Calculated properties

In$_{2}$V$_{3}$Cl$_{8}$ in P6$_{3}$mc by r²SCAN+rVV10 -> density 3.25 g/cm3, decomposition energy ΔE$_{d}$ (compound minus competing phases) 50 meV/atom, cohesive energy 3.84 eV atom⁻¹
Th2HSe in P4/nmm by r²SCAN -> density 9.59 g/cm3, decomposition energy ΔE$_{d}$ (compound minus competing phases) 97 meV/atom, cohesive energy 5.16 eV atom⁻¹, total density of states (TDOS) at E$_{F}$ 0.67 per eV per atom
Sr$_{12}$Al$_{14}$O$_{32}$Te in I$\bar{4}$ by r²SCAN -> density 3.63 g/cm3, decomposition energy ΔE$_{d}$ (compound minus competing phases) 10 meV/atom, cohesive energy 6.04 eV atom⁻¹
2H-molybdenum sulfide selenide in P6$_{3}$mc by r²SCAN+rVV10 -> density 5.95 g/cm3, decomposition energy ΔE$_{d}$ (compound minus competing phases) 6 meV/atom, cohesive energy 4.79 eV atom⁻¹
InGaTeO6 in P42nm by r²SCAN+rVV10 -> density 6.69 g/cm3, decomposition energy ΔE$_{d}$ (compound minus competing phases) 37 meV/atom, cohesive energy 4.47 eV atom⁻¹
Ti$_{2}$BC in P2$_{1}$/m by r²SCAN -> density 4.58 g/cm3, decomposition energy ΔE$_{d}$ (compound minus competing phases) 41 meV/atom, cohesive energy 6.72 eV atom⁻¹, total density of states (TDOS) at E$_{F}$ 0.30 per eV per atom
Cs$_{3}$RbTe in Pm$\bar{3}$m by r²SCAN+rVV10 -> density 2.40 g/cm3, decomposition energy ΔE$_{d}$ (compound minus competing phases) 121 meV/atom, cohesive energy 1.77 eV atom⁻¹, total density of states (TDOS) at E$_{F}$ 0.15 per eV per atom
AlHf$_{8}$Ge$_{14}$O$_{44}$(AsO$_{4}$) in P1, without spin polarization by r²SCAN -> density 5.46 g/cm3, cohesive energy 5.88 eV atom⁻¹